First-principles data

compound	symmetry	method	result
tetragonal Ni<sub>4</sub>LaAs<sub>2</sub>(221) surface	P4<sub>2</sub>/mnm, No. 136	r2SCAN meta-GGA	surface energy per unit area 1.13 J m⁻²
tetragonal GaPdZr<sub>4</sub>	I422, No. 97	r2SCAN meta-GGA	magnetic moment 0.00 μ_B/atom
Cu2In2Se3S	C2	HSE06 hybrid DFT	volume 24.0 A^3/atom
orthorhombic SnAg<sub>2</sub>BaS<sub>4</sub>	I222, No. 23	HSE06 hybrid DFT	minimum vertical separation between the two lowest conduction bands near the CBM (HSE06, up to 5 eV) 1.58 eV